Simulation summary

At the SevenNet-0 (machine-learned potential) level, Na2HgS2 (I4/mmm) shows a formation energy of -0.77 eV per atom. At the WC level, rock salt strontium telluride (under 2 GPa pressure) shows a hole mass (harmonic mean over directions) of 0.317 m_e. At the DFT (PBEsol) level, ZrIr2Zn (Fm-3m, cubic) shows a bulk modulus of 226 GPa. According to DFT (PBE), HfSiC2 (P3m1, trigonal) (+3% [1-100] uniaxial strain, lateral dimensions fixed) (remark: doubtful) has a hole mass (harmonic mean over directions) of 2.163 m_e.